Relaxed structures from a DFT study of Al on Ta's site in Ta2O5 (C2/c)

They can include metastable forms and reference structures, such as a clean host or a free molecule. Learned potentials proposed many of the starting structures, and made any amorphous part.

A periodic cell (AlO50Ta19), relaxed in DD-RSH-CAM with forces of up to 0.26 eV/Å left:
70
Lattice="6.4114 -7.3006 0.0282 -7.7548 -2.4335 5.341 -5.068 -7.3006 -5.3974" pbc="T T T"
Ta -0.627 -13.443 -4.128
Ta -3.613 -10.969 -3.966
O -5.317 -6.668 -4.008
Al -3.642 -5.983 -3.687
O -1.785 -10.056 -3.376
O -1.756 -14.946 -3.339
O 2.141 -11.874 -2.77
O -4.278 -9.482 -2.809
O -0.812 -12.406 -2.603
O -7.215 -10.017 -2.588
O -0.783 -7.571 -2.597
O -3.306 -6.944 -2.07
O -3.309 -11.831 -2.043
O 3.152 -9.387 -1.982
Ta -7.848 -8.538 -1.49
Ta -1.456 -6.083 -1.491
Ta -1.415 -10.968 -1.448
O 0.332 -5.427 -1.367
Ta -4.25 -13.348 -1.276
O -6.063 -12.814 -1.313
Ta 2.131 -10.94 -1.255
O 0.334 -10.276 -1.324
Ta -4.264 -8.488 -1.3
O -6.089 -7.882 -1.34
Ta 2.113 -6.06 -1.214
O -2.535 -14.321 -0.665
O -8.86 -11.844 -0.709
O -2.465 -9.408 -0.698
O -2.449 -4.532 -0.673
O 3.983 -6.968 -0.624
O -4.941 -9.979 -0.128
O 1.487 -7.55 -0.097
O -4.936 -5.118 -0.125
O 1.481 -2.585 -0.053
O -4.87 -14.941 -0.041
O -7.893 -14.354 0.067
O -1.491 -11.957 0.075
O -7.995 -9.501 0.082
O -1.489 -7.052 0.063
O -1.456 -2.172 0.116
O -3.956 -7.633 0.648
O 2.414 -5.161 0.649
O -3.945 -12.495 0.66
O -10.381 -10.022 0.65
O -3.938 -2.753 0.684
Ta -8.455 -11.023 1.229
Ta -2.099 -8.525 1.217
Ta -8.569 -6.128 1.239
Ta -2.127 -3.672 1.233
O -6.701 -11.636 1.33
O -0.318 -9.167 1.334
O -6.766 -6.758 1.294
O -0.335 -4.303 1.334
Ta -4.916 -10.923 1.417
Ta 1.467 -8.515 1.447
Ta -4.98 -6.118 1.388
O -3.111 -10.066 1.992
O -9.577 -7.642 1.979
O -3.129 -5.199 2.003
O -5.633 -4.635 2.535
O -5.592 -9.481 2.578
O 0.809 -7.049 2.598
O -2.146 -7.552 2.758
O -8.55 -5.135 2.763
O -4.627 -6.968 3.333
O -4.64 -2.118 3.342
Ta -2.798 -10.953 3.934
Ta -2.81 -6.093 3.918
O -1.01 -10.29 3.983
Ta -5.656 -3.649 4.04
